r2SCAN run on ScBe4C2N (space group P21/m), (001) surface finished: specific surface energy = 1.71 J m-2
r2SCAN run on CrTiN(001) slab (space group P4/nmm) finished: specific surface energy = 1.65 J m-2
PBEsol run on Fe7B3(20-21) slab (space group P6_3mc) finished: specific surface energy = 3.18 J m-2
r2SCAN run on TiMn4Co8Si3 (space group Pm-3m), (100) surface finished: specific surface energy = 2.53 J m-2